Calculated properties

| formula | case | functional | remark | a [Å] | unit-cell dimension b [Å] | c [Å] | V_cell/Z [Å3] |
|---|---|---|---|---|---|---|---|
| TiO2 in its rutile form | (001) film at -2% biaxial strain, space group P42/mnm, the ideal rutile cell's axes a ≤ b | DFT (PBEsol) | not checked against measurements | 4.501 | 4.501 | 2.980 | 30.19 |